## BiGaS3 (P21/c), element: S
r2SCAN+rVV10 results
E_f(V_S) at the surface: 2.60 eV

## BiIn2GaS6 (P21/m)
r2SCAN+rVV10 results
E_f(V_S) at the surface: 1.96 eV

## orthorhombic PdS2
r2SCAN+rVV10 results
E_f(V_S) at the surface: 2.17 eV

## trigonal Bi2Ge2S5 (No. 164)
r2SCAN+D4 results
E_f(V_S) at the surface: 1.54 eV